First-principles data

Task: estimate the optB88-vdW on rev-vdW-DF2 geometries result for an ordered monolayer of the carboxylic acid C13H26O2 (R-COOH → RCOO* + ½ H2, R = dodecyl) on bare Ni(111) (4.81 molecules per nm², 1 per cell) (remark: not checked against measurements; noisy by about 0.05 eV).
Answer: work function of the bare surface 5.39 eV

Task: estimate the optB88-vdW on rev-vdW-DF2 geometries result for an ordered monolayer of the carboxylic acid C19H38O2 (R-COOH → RCOO* + ½ H2, R = octadecyl) on bare Al(111) surface (4.15 molecules/nm², 2 per cell) (remark: not checked against measurements; noisy by about 0.05 eV).
Answer: work function of the bare surface 4.21 eV

Q: What does optB88-vdW on rev-vdW-DF2 geometries give for an ordered monolayer of the phosphonic acid C10H6F17O3P (R-PO(OH)2 → RPO3H* + ½ H2, R = 1H,1H,2H,2H-perfluorodecyl) on bare Co(0001) surface (2.72 molecules/nm², 1 per cell) (remark: not checked against measurements; noisy by about 0.05 eV)?
A: The work function of the bare surface is 5.23 eV.

Task: estimate the rev-vdW-DF2 result for an ordered monolayer of the amine C4H11N (R-NH2 → RNH2*, R = butyl) on bare Ag(111) surface (3.97 molecules/nm², 2 per cell) (remark: not checked against measurements).
Answer: work function of the bare surface 4.80 eV

Task: estimate the rev-vdW-DF2 result for an ordered monolayer of the thiol C6HF5S (R-SH → RS* + ½ H2, R = pentafluorophenyl) on bare Ir(111) (3.93 molecules per nm², 2 per cell) (remark: not checked against measurements).
Answer: work function of the bare surface 5.80 eV

Task: estimate the r2SCAN+rVV10 on rev-vdW-DF2 geometries result for an ordered monolayer of the amine C4H11N (R-NH2 → RNH2*, R = butyl) on bare RuO2(110) (3.4 molecules per nm², 2 per cell) (remark: not checked against measurements; r2SCAN+rVV10's magnetism here may be an artefact).
Answer: work function of the bare surface 5.61 eV

Q: What does rev-vdW-DF2 give for an ordered monolayer of the carboxylic acid C11H5F17O2 (R-COOH → RCOO* + ½ H2, R = 1H,1H,2H,2H-perfluorodecyl) on bare Cu(110) (3.72 molecules per nm², 2 per cell) (remark: not checked against measurements)?
A: The work function of the bare surface is 4.73 eV.

Task: estimate the optB88-vdW on rev-vdW-DF2 geometries result for an ordered monolayer of the thiol C12H26S (R-SH → RS* + ½ H2, R = dodecyl) on pristine ZrN(100) (3.18 molecules/nm², 1 per cell) (remark: not checked against measurements; noisy by about 0.05 eV).
Answer: work function of the bare surface 2.70 eV

Q: What does optB88-vdW on rev-vdW-DF2 geometries give for an ordered monolayer of the phosphonic acid C4H11O3P (R-PO(OH)2 → RPO3H* + ½ H2, R = butyl) on bare Nb(110) surface (4.34 molecules/nm², 1 per cell) (remark: not checked against measurements; noisy by about 0.05 eV)?
A: The work function of the bare surface is 4.71 eV.

Task: estimate the optB88-vdW on rev-vdW-DF2 geometries result for an ordered monolayer of the amine C6H7N (R-NH2 → RNH2*, R = phenyl) on bare Pt(111) surface (3.75 molecules/nm², 1 per cell) (remark: not checked against measurements; noisy by about 0.05 eV).
Answer: work function of the bare surface 6.00 eV

Task: estimate the rev-vdW-DF2 result for an ordered monolayer of the amine C4H11N (R-NH2 → RNH2*, R = butyl) on pristine Ta-terminated θ-TaN (0001) surface (5.38 molecules/nm², 2 per cell) (remark: not checked against measurements).
Answer: work function of the bare surface 5.28 eV

Q: What does optB88-vdW on rev-vdW-DF2 geometries give for an ordered monolayer of the sulfonic acid C10H5F17O3S (R-SO3H → RSO3* + ½ H2, R = 1H,1H,2H,2H-perfluorodecyl) on bare Ta(110) (3.26 molecules per nm², 1 per cell) (remark: not checked against measurements; noisy by about 0.05 eV)?
A: The work function of the bare surface is 4.98 eV.

Q: What does optB88-vdW on rev-vdW-DF2 geometries give for an ordered monolayer of the phosphonic acid C6H7O3P (R-PO(OH)2 → RPO3H* + ½ H2, R = phenyl) on bare CoSi2(111), ending in a Si-Co-Si trilayer (3.28 molecules per nm², 2 per cell) (remark: not checked against measurements; noisy by about 0.05 eV)?
A: The work function of the bare surface is 5.31 eV.